DFT results

We ran HSE06 on delafossite CuCoO<sub>2</sub> and found that its calculated band gap is 2.4 eV.
When a sheet of PdNb2Te6 (C2/m) (2 layers) is calculated with r2SCAN+D3(BJ)-ATM, the calculated band gap is 0.0 eV.
When In3Ga4P2As5 (Cm) is calculated with HSE06, the calculated band gap is 1.1 eV.
We ran HSE06 on Ti<sub>4</sub>SiBi<sub>2</sub> (I4/mcm, tetragonal) and found that its calculated band gap is 0.0 eV.
We ran GW (G₀W₀@PBEsol) on the (010) CaAuBiSe<sub>3</sub> surface (P2<sub>1</sub>/m, monoclinic) (6.0 Å film) and found that its calculated band gap is 3.1 eV.
When LaAlNb<sub>2</sub>O<sub>8</sub> (P2, monoclinic) is calculated with LDA, the calculated band gap is 3.2 eV.
When the (001) surface of La2Au (Pnma) (18.8 Å film) is calculated with HSE06, the calculated band gap is 0.0 eV.
We ran PBEsol on the (1 0 0) AgNbRb$_{2}$Se$_{4}$ surface (Fddd, No. 70) (4.5 Å thick layer) and found that its calculated band gap is 0.0 eV.
We ran HSE12 on the (100) SrMnGe surface (P4/nmm, tetragonal) (9.9 Å film) and found that its calculated band gap is 0.0 eV.
When Mg<sub>3</sub>Y<sub>3</sub>PtSi<sub>2</sub> (P-62m, hexagonal) is calculated with HISS+SOC, the calculated band gap is 0.0 eV.
When ScHf2Zn9 (C2/m) is calculated with HSE06, the calculated band gap is 0.0 eV.
When ZrTiNbSb (I4/mmm, tetragonal) is calculated with N12, the calculated band gap is 0.0 eV.